First-principles data

Task: estimate the DFT (r2SCAN) result for Au₂Mg₃Ba in P6/mmm.
Answer: calculated band-gap energy (incl. SOC) 0.00 eV

Q: What does DFT (r2SCAN) give for ReTm₆O₁₂ in R3̄?
A: The elastic constant C15 is 20.3 GPa.